{"compound": "uncharged aqueous species [Cu(C5H7O2)2(H2O)]", "system": "square pyramidal, doublet, ligand bound by 4 carbonyl O; ligand, in any protonation state: acetylacetonate", "method": "B3LYP-D4/C-PCM with 12 explicit outer waters", "mean bond length from Cu to the ligand's carbonyl O [Å]": 1.963, "mean bond length from Cu to water [Å]": 2.317, "number of hydrogen bonds donated to the outer waters": 2, "number of hydrogen bonds accepted from the outer waters": 5}